Computed values

Pt2Si (P-62m) was studied in vdW-DF-cx, where its density of states N(E) averaged over approximately EF ± 0.4 eV equals 0.212 states/eV per atom.

ordered Pt3Ge1.5Si0.5 (C2/m, No. 12) was studied in r2SCAN, where its density of states N(E) averaged over approximately EF ± 0.4 eV equals 0.341 states/eV per atom.